First-principles data

Calculations on a neutral Pt interstitial in Pt4Ge3Si3 [P-6m2] (30-atom cell, from the pure elements) with PET-OMat-S (machine-learned potential) yield a formation enthalpy of 1.55 eV. With MACE-MPA-0 (machine-learned potential), we obtain for a neutral C vacancy in tetragonal TaC [I4/mmm] (-1.6% biaxial (001) strain, 32-atom supercell, C-rich conditions) a formation enthalpy of 0.09 eV. Calculations on a neutral Pd vacancy in tetragonal CaPd2As2 [I4/mmm] (vs. pure elements, 25 atoms/cell) with PBEsol yield a formation enthalpy of 0.70 eV. Calculations on a neutral Ta vacancy in rhombohedral ZrTaC2 [R-3m] (vs. pure elements, 28 atoms/cell) with LDA yield a formation enthalpy of 7.06 eV. With PBE, we obtain for a neutral Ge vacancy (next to 1 Si and 3 Sn) in rhombohedral ordered Sn0.25Si0.25Ge0.5 [R3m] (vs. pure elements, 28 atoms/cell) a formation enthalpy of 1.29 eV. Calculations on a neutral Si-on-Ge antisite defect (3-fold site) in trigonal Ge2Si3C3Sn2 [P3m1] (vs. pure elements, 30 atoms/cell) with PBEsol yield a formation enthalpy of -0.13 eV. With PBE, we obtain for a neutral Na interstitial in Na6SbBi [P-6m2] (24-atom cell, from the pure elements) a formation enthalpy of 0.56 eV. With PET-OMat-S+D3(BJ) (machine-learned potential), we obtain for a neutral P vacancy in AlP [Pa-3] (32-atom cell, Al-rich) a formation enthalpy of 2.27 eV. With MACE-MPA-0 (machine-learned potential), we obtain for a neutral Mg vacancy in magnesite (MgCO3) (vs. pure elements, 40 atoms/cell) a formation enthalpy of 7.71 eV. With PBEsol, we obtain for a neutral As vacancy (site 1 of 2) in Ga5P2As3 [Cm] (30-atom cell, from the pure elements) a formation enthalpy of 3.26 eV. With PET-OMAD-S (machine-learned potential), we obtain for a neutral Si-on-C antisite defect (site 2 of 3) in moissanite-6H (SiC) (C-rich limit, 48-atom supercell) a formation enthalpy of 4.86 eV. With PET-OMat-S+D3(BJ) (machine-learned potential), we obtain for a neutral Ga vacancy in hexagonal ordered In0.5Ga0.5S [P-6m2] (vs. pure elements, 32 atoms/cell) a formation enthalpy of 2.89 eV. Calculations on a neutral Mg vacancy (6-fold site) in hexagonal Mg2Pd3O8 [P63mc] (vs. pure elements, 26 atoms/cell) with SCAN (remark: doubtful: it includes the strain energy of another functional's geometry) yield a formation enthalpy of 8.74 eV. With PBE, we obtain for the neutral H interstitial in cubic Nb [Im-3m] (vs. pure elements, 32 atoms/cell) a formation enthalpy of -0.44 eV. Calculations on a neutral Sb-on-As antisite in Ni2Zn2SbAs [P4mm] (24-atom cell, from the pure elements) with PBEsol yield a formation enthalpy of -0.06 eV. With vdW-DF-cx, we obtain for a neutral Ag-on-Au antisite defect in tetragonal AgAuF4 [I4/mcm] (vs. pure elements, 24 atoms/cell) (remark: doubtful: it includes the strain energy of another functional's geometry) a formation enthalpy of -0.44 eV. Calculations on a neutral Mg vacancy in MgGeO3 [C2/m] (30-atom cell, from the pure elements) with MACE-MPA-0 (machine-learned potential) yield a formation enthalpy of 9.00 eV. With PBE, we obtain for a neutral Hg-on-Zn antisite in Hg2ZnS2Se [P3m1] (24-atom cell, from the pure elements) a formation enthalpy of 0.95 eV. With SevenNet-l3i5 (machine-learned potential), we obtain for a neutral N vacancy (site 2 of 6) in trigonal InGa5N6 [P3m1] (vs. pure elements, 36 atoms/cell) a formation enthalpy of 4.28 eV. With PBEsol, we obtain for a neutral H interstitial in rock-salt PbTe [Fm-3m] (32-atom cell, Te-rich) a formation enthalpy of 1.29 eV. With r2SCAN, we obtain for a neutral Pd vacancy (next to 2 Li and 10 Pd) in cubic LiPd7 [Fm-3m] (Pd-rich limit, 32-atom supercell) a formation enthalpy of 1.26 eV. With MACE-MPA-0+D3(BJ) (machine-learned potential), we obtain for a neutral Sr vacancy in tetragonal Sr2ZrTiO6 [I4/m] (vs. pure elements, 40 atoms/cell) a formation enthalpy of 8.02 eV. With PET-OMat-S (machine-learned potential), we obtain for a neutral S vacancy (next to 3 Mo) in TiMoS4 [P-6m2] (24-atom cell, from the pure elements) (remark: doubtful: it includes the strain energy of another functional's geometry) a formation enthalpy of 3.03 eV. With SevenNet-0 (machine-learned potential), we obtain for a neutral Cr vacancy in B20 CrSi (Cr-rich limit, 32-atom supercell) a formation enthalpy of 1.34 eV. With MACE-MPA-0 (machine-learned potential), we obtain for a neutral Si vacancy (next to 9 Si, 2 Ti and 3 Zr) in orthorhombic ordered Zr0.5Ti0.5Si2 [F222] (vs. pure elements, 36 atoms/cell) a formation enthalpy of 1.85 eV. With LDA, we obtain for the neutral N interstitial in triclinic NiAl7 [P-1] (Ni-rich limit, 32-atom supercell) (remark: doubtful: it includes the strain energy of another functional's geometry) a formation enthalpy of -1.58 eV. With PBE+D3(BJ), we obtain for a neutral As-on-In antisite defect in trigonal InGaAlAs3 [P3m1] (vs. pure elements, 24 atoms/cell) (remark: doubtful: it includes the strain energy of another functional's geometry) a formation enthalpy of 1.49 eV. Calculations on a neutral W-on-Re antisite defect in tetragonal WReO6 [P4/mmm] (vs. pure elements, 32 atoms/cell) with PBE (remark: doubtful) yield a formation enthalpy of -2.23 eV. With PBEsol, we obtain for a neutral O vacancy (site 3 of 3) in Mg2ZnO3 [Cc] (36-atom cell, from the pure elements) a formation enthalpy of 4.88 eV. Calculations on a neutral lattice vacancy in tetragonal Fe [I4/mmm] (vs. pure elements, 32 atoms/cell) with PBE yield a formation enthalpy of 2.06 eV. In experiments on Fe (Im-3m), the vacancy formation energy is 154 kJ/mol, or 1.6 eV. With PET-OMat-S (machine-learned potential), we obtain for a neutral W vacancy in hexagonal WP [P-6m2] (W-rich limit, 36-atom supercell) a formation enthalpy of 1.27 eV. Calculations on a neutral native Cl interstitial in rhombohedral CsICl2 [R-3m] (vs. pure elements, 32 atoms/cell) with PBE+D4 (remark: doubtful: it includes the strain energy of another functional's geometry) yield a formation enthalpy of 1.72 eV.